half-Heusler AuScSn, +3% uniaxial strain along [001], other dimensions held
functional: DFT (r2SCAN)
remark: without LO-TO splitting
highest zone-center phonon: 198 cm⁻¹

trigonal MoS3SeTi (#156)
functional: GFN1-xTB (tight binding)
remark: doubtful: it relaxed to a cell whose proportions differ from the given one's by over 8%; without LO-TO splitting
highest zone-center phonon: 388 cm⁻¹